formula; symmetry; case; theory; remark; result
Σ3 (110) twist grain boundary in rock-salt HfN; -; -; PBEsol; not checked against measurements; work of separation, W_sep 3.38 J m⁻²
Pt2Mo-type VNi2; Immm; -; RPBE; not checked against measurements; "ballistic conductance per unit area across the (111) plane 1.28 ×10¹⁵ S/m²; mean ballistic G/A, averaged over all planes 1.07 ×10¹⁵ S/m²"
non-crystalline HfO₂ with 6.7 surface OH groups per square nanometer; -; "reaction O-[C4H12NSi]* + Hf(NEtMe)4 → O-Hf(NEtMe)3* + [C4H12NSi]NEtMe (Hf(NEtMe)4 = tetrakis(ethylmethylamido)hafnium) at a full inhibitor layer of bis(dimethylamino)dimethylsilane (bound by SiMe2(NMe2)2 + H* → SiC4H12N* + C2H7N; 1.7 per nm²), less one molecule per cell,, 1.19 nm² cell"; ωB97M-V//r²SCAN+rVV10; "not checked against measurements; from a constrained structure, not a true saddle; one patch of a glass that a learned potential made"; ΔE_TS (vs. separated reactants) -0.36 eV
an N vacancy in a stack of amorphous Ta2O5 between TiN(001) electrodes with 5.2 more O per nm²; -; in the electrode's outer plane at interface 1, at a site bonded to 5 Ti, 8.6×10¹³ per cm²; LAK; "one site in one model; not checked against measurements"; defect formation energy at the electrode Fermi level, referenced to N₂ molecules 2.56 eV
SiH₃N(CH₃)₂ adsorbed on the Si-terminated (112) surface of tetragonal MoSi₂ precovered with Si at 16.9 nm⁻²; -; 1.24 nm² cell; RPBE//rev-vdW-DF2; "the same calculation in rev-vdW-DF2 missed its lab check on clean surfaces; the surface itself rearranges; the layer has a lower arrangement that the search missed"; "E_ad (negative = bound) -0.27 eV; adsorption energy penalty vs. the clean surface (positive = weaker binding) -0.05 eV"
wet-etch step in which aqueous OH⁻ cleaves the Ge-H bond of the Ge cluster model GeH(GeH₃)₂-H; -; 6 further explicit waters, etchant at 1 mol/L, direct path with no adduct; PBE0-D3(BJ)/SMD//B3LYP-D4; "this method missed its lab check; the change with temperature is unreliable; ωB97M-V's barriers for Ge and SiGe are far above those from measured etch rates"; log10 of the reaction rate per bond in 1/s from the Eyring equation at 80 °C with 1 M etchant -6.4
zirconium-doped R3m InGaZnO₄ with a dopant concentration of 3.1×10²¹ cm⁻³ (25% of the indium sites); -; crystal with Ga and Zn in separate layers, periodic array of neutral dopants, at the undoped r2SCAN lattice, no spin-orbit coupling; TASK on r²SCAN geometries; not checked against measurements; "center of the conduction-band Zr d level relative to the valence band edge 5.33 eV; offset from the valence band maximum to the low-energy edge of the zirconium d resonance in the conduction band 4.68 eV; upper edge of the zirconium d resonance in the conduction band with respect to the valence-band maximum 6.22 eV; proportion of states occupied in the conduction-band Zr d level 0.0 %; Zr contribution to the Zr d-derived level in the conduction band 65 %"
gas-phase DEA channel Ir(SiH₃)(CO)₃ + e⁻ → Ir(CO)₃ + SiH₃⁻; -; -; ωB97M-V//ωB97X-D3(BJ); not checked against measurements; E_th (thermochemical, 0 K) 1.79 eV
gas-phase ion-pair formation e⁻ + Al(CH2SiMe3)Cl2 → Al(CH2SiMe3)Cl⁺ (rearranged) + Cl⁻ + e⁻; -; -; B2GP-PLYP-D3(BJ)//ωB97X-D3(BJ); not checked against measurements; E_th (thermochemical, 0 K) 7.82 eV
amorphous In-Zn oxide (In:Zn = 1:5); -; "Zn atom (bonded to 4 O; 2.83 Å from the defect) at interstitial H (charge +1; as a hydroxyl; nearest metals Zn at 2.5 Å, Zn at 2.5 Å, Zn at 2.6 Å, Zn at 2.7 Å and Zn at 2.8 Å)"; r²SCAN; "such values missed their lab check; a learned potential made the glass; includes a lasting rearrangement of the glass"; "⁶⁷Zn NQCC (C_Q) 19.4 MHz; quadrupole asymmetry parameter η 0.51"
gas-phase dissociative electron attachment e⁻ + InCl2(OSiMe3) → InCl(OSiMe3) + Cl⁻; -; -; ωB97M-V//ωB97X-D3(BJ); not checked against measurements; E_th (thermochemical, 0 K) 0.20 eV
Ga₂O₃ (amorphous); -; Ga atom (bonded to 5 O at 1.84 to 2.11 Å), defect-free, quenched sample 3; LAK on r²SCAN geometries; "such values missed their lab check; a learned potential made the glass"; C_Q(⁷¹Ga) -13.4 MHz
polar orthorhombic (Pca21) HfO₂ with Y on 6.25% of the cation sites and compensating vacancies on 1.56% of the O sites; -; (001) film at -2% biaxial strain, one quasi-random Hf30Y2O63 cell; LDA; not checked against measurements; theoretical band gap E_g (counting any defect levels) 3.3 eV
oxidative addition reaction CuCl + H₂ → CuH₂Cl in the gas phase; -; -; transition-state theory with Eckart tunneling on ωB97M-V//ωB97X-D3(BJ); "this method missed its lab check on rates; needs a change of spin, so may be far slower; may be far slower at low pressure; a path in another spin may be far faster"; "log10 reaction probability per collision (100 °C, triplet channel, high-pressure limit) -48.0; log10 reaction probability per collision (200 °C, triplet channel, high-pressure limit) -38.3; log10 reaction probability per collision (300 °C, triplet channel, high-pressure limit) -31.8; log10 reaction probability per collision (400 °C, triplet channel, high-pressure limit) -27.3"
D019 Al3Y(0001) under a thin melt-quenched SiO2 layer; -; layer of 39 atoms per nm², mean of 2 samples, 137 Å² surface cell; r²SCAN; "not checked against measurements; a learned potential made the layer"; "share of surface-reflected electrons that conserve k∥ 0.43; probability of electron reflection into another band 0.43"
atomic H adsorbed on N-terminated ε-TaN(10-11); -; -; RPBE//rev-vdW-DF2; the same calculation in rev-vdW-DF2 missed its lab check; formation energy E_f with respect to gaseous H₂ -0.80 eV
Pd_1 on clean TiN(100); -; -; r²SCAN+rVV10; the program warned about an electronic state; "nearest Ti neighbor distance in the transition-state geometry of the most favorable hop 2.54 Å; height h at the TS of the most favorable hop, above the top atom of the clean surface 1.99 Å; atoms-in-molecules (AIM) charge at the saddle point of the minimum-barrier hop -0.45 e; magnitude of the adatom's Hirshfeld spin moment at the transition state of the lowest-barrier hop 0.00 Bohr magnetons"
non-crystalline Ta₂O₅ with 4.7 surface OH groups per square nanometer; -; "reaction [C6H6N]* + MoO2Cl2 → Cl* + [C6H6N]MoO2Cl at a full inhibitor layer of aniline (bound by aniline + OH* → C6H6N* + H2O; 3.9 per nm²), less one molecule per cell,, 1.27 nm² cell, gas at 10 Pa"; transition-state theory on optB88-vdW//r²SCAN+rVV10; "not checked against measurements; in the adsorbed product the ligand only bridges to the surface; one patch of a glass that a learned potential made; the slab has a lower form; with estimated vibrations"; "base-10 logarithm of the per-site net rate in s⁻¹ at 250 °C, assuming no competing reactions -1.0; base-10 logarithm of the per-site net rate in s⁻¹ at 400 °C, assuming no competing reactions -1.0; base-10 logarithm of the per-site net rate in s⁻¹ at 550 °C, assuming no competing reactions -1.0"
CoCp(CO)2 adsorbed on Si(111), with one H on each top Si atom; -; coverage 0.87 per nm², intact; r²SCAN+rVV10; not checked against measurements; energy of adsorption, negative when adsorption is favorable -0.38 eV
5-layer stack of MoS2 in AbA BcB CbC BaB AcA stacking; -; sites lettered from the bottom, anions in capitals; rev-vdW-DF2; not checked against measurements; theoretical band gap E_g 0.9 eV
tetragonal perovskite PbTiO₃; -; substitutional Al impurity at the Ti site; DD-RSH-CAM; this method missed its lab check on levels; "zero-phonon line for electron capture in charge state 0 3.49 eV; Franck-Condon shift d_FC for capture of an electron by a center of charge 0 1.03 eV; mean phonon energy E_ph for capture of an electron by the 0 charge state 47 meV; S (Huang–Rhys, lower bound) for e⁻ capture at q = 0 21.8; classical nonradiative multiphonon (NMP) barrier for electron capture in charge state 0 1.47 eV; emission peak energy for radiative electron capture in charge state 0 2.46 eV"
CH₂F₂ adsorption complex on clean Cu(111); -; coverage 1.14 per nm², intact; r²SCAN+rVV10; this method missed its lab check; energy of adsorption, negative when adsorption is favorable -0.27 eV
non-crystalline Al₂O₃ with 7.2 surface OH groups per square nanometer; -; reaction OH* + PhPO3H2 → C6H6O3P* + H2O (PhPO3H2 = phenylphosphonic acid), 1.11 nm² cell; optB88-vdW//r²SCAN+rVV10; "r2SCAN+rVV10 missed its lab check on barriers; includes a surface proton's move; one patch of a glass that a learned potential made; the slab has a lower form"; E_a from the adsorbed state 0.44 eV
protonolysis reaction SiBr₄(g) + CH₃OH(g) → SiBr₃OCH₃(g) + HBr(g); -; -; ωB97X-D3(BJ); -; "entropy of the singlet transition state relative to the separated reactants at 298 K and 1 bar -155.9 J/(mol K); ZPE(TS) − ΣZPE(isolated reactants) for the singlet path 0.1 kJ/mol"